| formula | case | theory | remark | work function [eV] |
|---|---|---|---|---|
| HfSeTe | I substituting for Te in a sheet, 25% I | GGA-PBEsol | doubtful | 4.4 |